First-principles data

Q: What does DFT (r2SCAN) give for Zn interstitial migration in bixbyite yttrium sesquioxide (Ia-3, cubic) (neutral) (remark: In r2SCAN a form with the displaced host atom further from the guest, or the host further rearranged, lies up to 0.4 eV below the lowest compact form)?
A: The migration barrier for 3D diffusion is 0.26 eV.

Q: What does HSE06 on a learned potential's paths give for v_K migration in dipotassium tetrachloroplatinate (P4/mmm, tetragonal) (ion charge: 1, path: the easiest)?
A: The E_mig is 0.51 eV.